DFT results

Compound  System  Functional  Remark  ¹⁷O quadrupole coupling C_Q (eQV_zz/h) [MHz]
amorphous form of InGaZnO4  O atom (bonded to 3 In and 1 Zn; 3.25 Å from the defect) at an O vacancy (charge +2; the missing O was bonded to 2 In, 1 Ga and 1 Zn; nearest metals Ga at 2.1 Å, In at 2.4 Å, Zn at 2.6 Å, In at 2.8 Å and Zn at 3.2 Å)  LAK on r2SCAN geometries  such values missed their lab check; a learned potential made the glass; includes a lasting rearrangement of the glass  -2.47